Simulation summary

We ran HSE06+D3 on RbZn2N2O2F7 in C2/m and found that its ΔEf is -1.66 eV atom⁻¹. When PbAs2Po4 in C2/m is calculated with r2SCAN+rVV10, the ΔEf is 0.00 eV atom⁻¹. We ran DFT-r2SCAN on LiAg3Si2P4 in C2 and found that its ΔEf is -0.24 eV atom⁻¹. When GaWSe3 in P3 is calculated with r2SCAN+rVV10, the ΔEf is -0.63 eV atom⁻¹. We ran r2SCAN+rVV10 on Tl5VO5 in P1 (spin-unpolarized) and found that its ΔEf is -1.38 eV atom⁻¹. We ran DFT-r2SCAN on PbMgSi2O6 in C2/c and found that its ΔEf is -2.71 eV atom⁻¹. We ran DFT-r2SCAN on MgZn2O3 in P3m1 and found that its ΔEf is -2.03 eV atom⁻¹. We ran DFT-r2SCAN on RbAuSnTe3 in Ibam and found that its ΔEf is -0.52 eV atom⁻¹.